First-principles data

Task: estimate the HSE06 result for a nitrogen–niobium defect pair (N_i–Nb_Hf) in m-hafnia (charge -1, spin 1/2, about C1 symmetry, nucleus: Hf with 7 O at 2.03 to 2.27 Å, 3.95 Å from the atom with the most spin) (remark: this charge is never the stable one).
Answer: N↑ − N↓ in the atom's Voronoi cell 0.004 electrons and Nd↑ − Nd↓ in the atom's PAW sphere 0.004 electrons

Q: What does HSE06 give for a sulfur–magnesium defect pair (S_C–Mg_Si) in 4H-silicon carbide (4H polytype, charge +1, spin 1/2, on the quasi-cubic site of C and the quasi-cubic site of Si, about C1 symmetry, nucleus: Si with 4 C at 1.85 to 1.90 Å, 1.85 Å from the atom with the most spin)?
A: The N↑ − N↓ in the atom's Voronoi cell is 0.000 electrons, the s-orbital spin population in the atom's PAW sphere is -0.003 electrons, the p contribution to the site's PAW-sphere spin magnetisation is -0.007 electrons and the Nd↑ − Nd↓ in the atom's PAW sphere is 0.008 electrons.